Calculations on a neutral vacant In site (next to 3 As and 1 Sb) in Al5As4In2Sb3 (Cm) (42-atom host supercell, chemical potentials taken from the elemental phases) with rMS-RPBEl (remark: doubtful: it includes the strain energy of another functional's geometry) yield a formation energy of 0.73 eV.
Calculations on a neutral vacant O site (next to 2 In, 1 Mg and 1 Zn) in ordered Mg0.5Zn0.5In2O4 (R3m) (28-atom host supercell, chemical potentials taken from the elemental phases) with r2SCAN+D3(BJ)-ATM yield a formation energy of 4.65 eV.
With rVV10, we obtain for a neutral Bi-on-Te antisite defect (next to 3 Bi) in BiInTe3 (P-1) (30-atom host supercell, chemical potentials taken from the elemental phases) (remark: doubtful) a formation energy of 0.73 eV.
With r2SCAN+D3(BJ), we obtain for a neutral S vacancy (site 1 of 6) in Cd2Zn5S6Se (R3m) (42-atom cell, from the pure elements) a formation energy of 4.31 eV.
With SevenNet-l3i5 (machine-learned potential), we obtain for a neutral vacant Ga site (next to 3 Al and 9 Ga) in AgAlGa3 (P63mc) (40-atom host supercell, chemical potentials taken from the elemental phases) a formation energy of 0.21 eV.
Calculations on a neutral Zn vacancy in BeZnSe2 (P-4m2) (32-atom cell, from the pure elements) with r2SCAN+D3(BJ) yield a formation energy of 3.58 eV.
With r2SCAN+SOC, we obtain for a neutral Hf-on-Ti antisite defect in ordered Hf0.5Ti0.5MoN (Pm) (24-atom host supercell, chemical potentials taken from the elemental phases) (remark: doubtful: it includes the strain energy of another functional's geometry) a formation energy of 0.38 eV.
With PET-OMat-S (machine-learned potential), we obtain for a neutral interstitial H atom in InNi6Sb (P-6m2) (24-atom host supercell, chemical potentials taken from the elemental phases) a formation energy of -0.32 eV.
Calculations on a neutral O vacancy in Fe3H4O2F8 (C2/m) (34-atom cell, from the pure elements) with r2SCAN+rVV10 (remark: not the ground state) yield a formation energy of 3.71 eV.
Calculations on a neutral Au-on-Ag antisite in Au3Ag3Al2 (P-62m) (24-atom cell, from the pure elements) with GGA-PBEsol yield a formation energy of -0.02 eV.
With PET-OMat-S (machine-learned potential), we obtain for a neutral vacant Ga site (site 5 of 5) in Al2Ga5P7 (R3m) (42-atom host supercell, chemical potentials taken from the elemental phases) a formation energy of 4.20 eV.
Calculations on a neutral Te-on-Se antisite (site 1 of 5) in InGa7Te3Se5 (P3m1) (48-atom cell, from the pure elements) with HSE06+D3(BJ) (remark: doubtful: it includes the strain energy of another functional's geometry) yield a formation energy of 0.38 eV.
With AM05, we obtain for a neutral P-on-As antisite defect in As2In4NP (Pmm2) (32-atom host supercell, chemical potentials taken from the elemental phases) (remark: doubtful: it includes the strain energy of another functional's geometry) a formation energy of -0.07 eV.
With MS0, we obtain for a neutral vacant Zn site (site 1 of 2) in ordered Mg0.25Cd0.25Zn0.5O (I-4) (32-atom host supercell, chemical potentials taken from the elemental phases) (remark: doubtful: it includes the strain energy of another functional's geometry) a formation energy of 5.22 eV.
With PET-OMat-S (machine-learned potential), we obtain for a neutral vacant In site (site 2 of 2) in cadmium indium selenide (I-42m) (28-atom host supercell, chemical potentials taken from the elemental phases) a formation energy of 3.49 eV.
Calculations on a neutral vacant Rh site in N3RhSr3 (P63/m) (28-atom host supercell, chemical potentials taken from the elemental phases) with HSE (remark: doubtful: it includes the strain energy of another functional's geometry) yield a formation energy of 4.89 eV.